Na2AgAuF4 (Pm) by HSE (remark: doubtful: it includes the strain energy of another functional's geometry) => energy of mixing from NaAgF2 and NaAuF2 in the P21/m structure 20.71 meV/atom